{"compound": "PbSnS2", "space_group": "Pmc21", "method": "r2SCAN+rVV10", "modulus of elasticity in shear [GPa]": 22, "elastic modulus (E) [GPa]": 54}
{"compound": "Ti5ON4", "space_group": "#166", "system": "spin-orbit: if heavy", "method": "isotropic Eliashberg theory in r2SCAN", "isotropic Eliashberg Tc [K]": 24.0}
{"compound": "Li2Si", "space_group": "#166", "method": "DFT-r2SCAN", "heat of formation [eV atom⁻¹]": -0.23}
{"compound": "Ge2SbAs3", "space_group": "#26", "method": "r2SCAN+rVV10 with the gap of HSE06, with independent particles", "film extinction coefficient at 365 nm": 2.52, "n_film(365 nm)": 3.97}
{"compound": "WSiP3", "space_group": "#156", "method": "rev-vdW-DF2", "heat of formation [eV atom⁻¹]": -0.29}
{"compound": "Lu5Zr2TiN8", "space_group": "R-3m", "method": "r2SCAN, from the optical spectrum", "ħω_p (Drude) [eV]": 4.44}
{"compound": "Ba3TiO5", "space_group": "#38", "method": "TASK", "calculated Eg^dir − Eg (TASK) [eV]": 0.15}
{"compound": "GeTaS3", "space_group": "#62", "method": "DFT-r2SCAN", "magnetization M [μB per atom]": 0.00}
{"compound": "Na2Ta3S6", "space_group": "#155", "method": "DFT-r2SCAN", "ρ [g/cc]": 6.13, "energy relative to competing phases [meV/atom]": 10, "cohesive energy [eV atom⁻¹]": 5.33, "electronic DOS g(EF) [per eV per atom]": 0.30}
{"compound": "Cs2LiTaO4", "space_group": "#29", "method": "r2SCANh", "calculated Eg^dir [eV]": 5.89, "ρ [g/cc]": 5.54, "energy relative to competing phases [meV/atom]": 37}
{"compound": "Mg2HfB6", "space_group": "#191", "method": "DFT-r2SCAN", "smallest principal plasma frequency [eV]": 2.80, "ħω_p (largest principal component) [eV]": 6.47, "root-mean-square band velocity at EF [10⁵ m/s]": 6.72, "resistivity–MFP product [10⁻¹⁶ Ω m²]": 17.8, "best-axis ρλ product [10⁻¹⁶ Ω m²]": 8.4, "resistivity–mean free path product along the least favorable axis [10⁻¹⁶ Ω m²]": 40.4}
{"compound": "Co3Ni4CuSi16", "space_group": "#166", "system": "(10-14) surface plane, NSP calculation", "method": "DFT-r2SCAN", "specific surface energy [J/m²]": 1.49}